Simulation summary

We ran HSE06 on r2SCAN geometries on an O atom (bonded to 1 Ga and 3 Zn; 3.37 Å from the defect) at an O vacancy holding one H (charge +1; as H on metal; the missing O was bonded to 2 Ga and 1 Zn; nearest metals Zn at 1.9 Å, Ga at 2.0 Å, Ga at 2.4 Å, Zn at 3.2 Å and Ga at 3.3 Å) in amorphous Ga-Zn-O with Ga:Zn = 1:2 (remark: such values missed their lab check; a learned potential made the glass) and found that its ¹⁷O C_Q is 2.05 MHz.